First-principles data

Compound, Symmetry, System, Theory, Remark, Initial-state Cu 2p binding-energy shift from the perfect crystal (mean over 4 atoms 1.5 Å from the defect's centre) [eV], Initial-state Cu 2p binding-energy shift from the perfect crystal (mean over 8 atoms 3.5 Å from the defect's centre) [eV]
cubic Cu2O, Pn-3m, "vacancy on the oxygen sublattice, defect charge of 0", r2SCAN, "such values missed their lab check, which had only other elements", -0.08, 0.08